First-principles data

wurtzite ZnO, zinc-site silver (Ag(Zn)), charge +1, spin 1, about Cs symmetry, nucleus: Zn with 4 O at 1.95 to 2.01 Å, 3.41 Å from the atom with the most spin, mean of 2 alike; DD-PBE0 on HSE06 geometries (remark: the isotropic part lacks core polarization); ⁶⁷Zn isotropic hyperfine interaction A_iso -5.80 MHz; axial hyperfine parameter b(⁶⁷Zn) (where A∥ = a + 2b) -0.65 MHz